Computed values

Formula; Case; Method; Remark; Infrared intensity (per cell, field normal to the surface) [km/mol]
hydroxylated α-cristobalite SiO₂(101) (single silanols, 4.9 OH/nm²); band of the O-H stretch of weakly hydrogen-bonded OH bonded to Si (2 modes per cell) at the reacting site before the step Zn-O-H* + HfCl4 → Zn-O-HfCl3* + HCl (earlier: ZnMe2 binds at O-H and loses Me as CH4, then H2O replaces the grafted group's Me with OH, releasing CH4), A_cell = 1.6 nm²; DFT (PBEsol); not checked against measurements; 30
otherwise H-covered Si(110); band of the bend of SiH bonded to three Si (4 modes per cell) at the reacting site after the step SiHCl3(g) → SiHCl2* + Cl* (at two bonded surface atoms (bare Ge and bare Ge)), 1.3 nm² cell; r2SCAN+rVV10; "not checked against measurements; the product may have lower forms"; 2.9